First-principles data

| Compound | Symmetry | Case | Functional | Formation energy E_f [eV] |
|---|---|---|---|---|
| Ga8PAs7 | Fmm2 | neutral As-on-Ga antisite (site 2 of 4), 32-atom cell, from the pure elements | PBEsol | 2.10 |